Computed values

Compound, Symmetry, Case, Method, Remark, Result
Zn5AlV4, P1, -, r²SCAN, -, D(E) averaged from about 0.4 eV below to about 0.4 eV above EF 0.552 states/eV per atom; Voigt–Reuss–Hill shear modulus 37.27 GPa; isotropic Young's modulus in the Voigt–Reuss–Hill (VRH) scheme 102.5 GPa; ν (Hill average) 0.376; isotropic aggregate VP 5.267 km s⁻¹; transverse sound velocity vt of the polycrystalline aggregate 2.350 km s⁻¹
InAu2Ag, P4/mmm, -, r²SCAN, -, D(E) averaged from about 0.4 eV below to about 0.4 eV above EF 0.265 states/eV per atom; highest Γ-point phonon frequency of the simulation cell 147.0 cm^-1
Zr3Ti3Mn2CoPd3, Cmm2, -, LDA, -, D(E) averaged from about 0.4 eV below to about 0.4 eV above EF 0.938 states/eV per atom
AgBaPSe3, P21/m, -, r2SCAN+SOC, -, D(E) averaged from about 0.4 eV below to about 0.4 eV above EF 0.123 states/eV per atom
SrCaSb4, P-1, +1% biaxial strain in the (001) plane, PBEsol, doubtful, D(E) averaged from about 0.4 eV below to about 0.4 eV above EF 0.306 states/eV per atom
GaTiSb, P4/nmm, -, WC, -, D(E) averaged from about 0.4 eV below to about 0.4 eV above EF 0.792 states/eV per atom
Ir5Mn, P2/m, -, optPBE-vdW, -, D(E) averaged from about 0.4 eV below to about 0.4 eV above EF 0.992 states/eV per atom; degree of spin polarisation around EF 23.10 %; largest local spin magnetic moment μ_spin 2.528 μ_B
PtSrBaI, P21/m, -, OFR2, -, D(E) averaged from about 0.4 eV below to about 0.4 eV above EF 0.448 states/eV per atom
Sn3Cd3Se2Te4, C2/m, -, LDA, -, D(E) averaged from about 0.4 eV below to about 0.4 eV above EF 0.239 states/eV per atom
ordered Sn0.25Ge1.75C, P3m1, -, PBEsol, -, D(E) averaged from about 0.4 eV below to about 0.4 eV above EF 0.170 states/eV per atom
FeCaC, P4/nmm, -, LDA, -, D(E) averaged from about 0.4 eV below to about 0.4 eV above EF 0.621 states/eV per atom
Zn4La2SrBaSi4, C2/m, -, LDA, -, D(E) averaged from about 0.4 eV below to about 0.4 eV above EF 0.470 states/eV per atom